r2SCAN+U gives monoclinic Ag2CuCoO4 in P2/m, monoclinic a density of 7.40 g/cm³ and an energy above competing phases of 13 meV/atom.
r2SCAN+rVV10 gives Ge2SeS in Pmc21 a density of 4.75 g/cm³, an energy above competing phases of 31 meV/atom and a cohesive energy of 3.72 eV/atom.
r2SCAN+rVV10 gives tetragonal Ca2PrZn in I4/mmm, tetragonal a density of 3.65 g/cm³, an energy above competing phases of 12 meV/atom and a states at Fermi level of 0.69 per eV per atom.
r2SCAN predicts that CsCl-type LuAu has a density of 14.36 g/cm³, an energy above competing phases of 17 meV/atom, a cohesive energy of 4.79 eV/atom and a states at Fermi level of 0.451 per eV per atom.